DFT results

- zinc-blende HgSe, boron incorporated on the mercury sublattice, 6.25% B: HSE06 calculated HOMO-LUMO gap 0.000 eV
- Mg2LaPt2 (I4/mmm): r2SCAN+SOC density of states within about 0.2 eV of the Fermi energy 0.432 states/eV per atom
- tetragonal AgAuMg₂ (No. 123), neutral gold-on-silver antisite, 32-atom cell, from the pure elements: r2SCAN ΔEf -0.83 eV
- orthorhombic Zn₃Be₂SSe₄ (No. 44): HSE06 E_f -0.89 eV/atom
- Ga₄In₂Te₃S₃, iodine incorporated on the tellurium sublattice (next to 3 Ga) in a sheet, 1 in 9: HSE06 (remark: doubtful: the k-mesh, or the interpolation on it, may be too coarse) work function φ 4.12 eV
- tetragonal Al₂SiTe (No. 122), (110) facet, 6.3 Å film: r2SCAN+SOC (remark: doubtful: it includes the strain energy of another functional's geometry) γ_surf 0.77 J/m^2
- cubic MgO₂, gallium incorporated on the magnesium sublattice, 1 in 16: r2SCAN substitutional energy 4.23 eV
- hexagonal Co₃SrGe₂ (No. 191): TM density of states within about 0.4 eV of the Fermi energy 0.834 states/eV per atom
- tetragonal Cd₄MgO₅ (No. 87), (001) facet, 6.9 Å film: HSE12 electron affinity 3.67 eV
- NpS (Fm-3m), (001) surface, 8.1 Å film: PBEsol work function φ 2.86 eV
- rhombohedral ZnCo₄Ti₃ (No. 166), niobium incorporated on the titanium sublattice (14-fold site), 1 in 12: SevenNet-l3i5 (machine-learned potential) substitutional energy 0.72 eV
- tetragonal Ti₂YS₄I (No. 123), (101) facet, 12.4 Å film: PET-OMAD-S (machine-learned potential) γ_surf 0.29 J/m^2
- orthorhombic Zn₂HgS₃ (No. 25): HSE06 unit-cell edge length a 3.933 Å, b-axis length 11.86 Å, unit-cell parameter c 5.606 Å
- D019 SnTi₃, cadmium incorporated on the tin sublattice, 1 in 6: r2SCAN+SOC density of states within about 0.4 eV of the Fermi energy 1.070 states/eV per atom
- trigonal Ga₃NPSb (No. 156), (11-20) facet, 3.7 Å film: r2SCAN+SOC valence band maximum below the vacuum level 5.55 eV
- hexagonal PdTiSi (No. 189), zirconium incorporated on the titanium sublattice, 1 in 9: r2SCAN unit-cell edge length a 6.442 Å, unit-cell parameter c 3.752 Å, mean dopant–neighbour distance over the 11 closest atoms 2.862 Å, change in average atomic volume 1.370 %
- orthorhombic PbMo₃O₈ (No. 71): PBEsol density of states within about 0.4 eV of the Fermi energy 0.510 states/eV per atom, DOS spin polarization near EF 9.69 %, maximum spin magnetic moment on a single atom 0.782 μ_B
- SrTiP2O8 (C2/c), Si substituting for P, 1 in 8: PBEsol substitutional energy 1.53 eV
- orthorhombic Hf₂B₃ (No. 63): HSE06 (remark: doubtful: it includes the strain energy of another functional's geometry) E_f -0.96 eV/atom
- CsKLi2TiSe4 (P2): r2SCANh (remark: doubtful: it includes the strain energy of another functional's geometry) energy relative to the composition-weighted average of K₂Li₂TiSe₄ and Cs₂Li₂TiSe₄ in their C222 forms 3.483 meV atom⁻¹
- rhombohedral Co₃Hf₂Sc₂ (No. 166): PET-OMat-S (machine-learned potential) softest optical mode frequency at q = 0 (negative if unstable) 111.5 1/cm
- MgZnSSe (P63mc), (10-10) surface, 6.9 Å film: SevenNet-0 (machine-learned potential) γ_surf 0.43 J/m^2
- hexagonal Ru₃Cr (No. 194), (0001) facet, 6.3 Å film: WC magnetic moment per atom 0.21 μB/atom
- full-Heusler AuBa₂Sb: HISS calculated Eg 1.07 eV
- rhombohedral AuRb₂Cs₃Sb₂ (No. 166): AM05 (remark: doubtful: it includes the strain energy of another functional's geometry) E_f -0.42 eV/atom
- monoclinic Zn₇CdS₇Se (No. 6), neutral native sulfur interstitial, 32-atom cell: r2SCAN calculated largest gap near EF 1.874 eV, calculated HOMO-LUMO gap 1.874 eV
- FrLi2As (Pmmn): PET-MAD-S 1.6 (machine-learned potential) (remark: without LO-TO splitting) highest phonon wavenumber at q = 0 (without LO–TO splitting) 442 1/cm
- tetragonal ScY₄La₄ (No. 139): r2SCAN compression modulus 33 GPa
- trigonal Zn₅HgSe₃Te₃ (No. 156), neutral vacancy on the selenium sublattice (site 3 of 3), 36-atom cell, from the pure elements: r2SCAN ΔEf 1.88 eV
- Sr4Pd3AuZn4 (Pm): PBEsol calculated Eg 0.00 eV
- monoclinic Pd₇Ti₃ (No. 12): PET-OMAD-S (machine-learned potential) softest optical mode frequency at q = 0 (negative if unstable) 84.89 1/cm
- Cu2ZnSnO4 (Pmm2), In substituting for Cu (site 1 of 2), 1 in 8: LDA (remark: doubtful: the cells may differ in a second way, such as a distortion that only some of them made, so their differences needn't come from the stated change) density of states within about 0.4 eV of the Fermi energy 0.388 states/eV per atom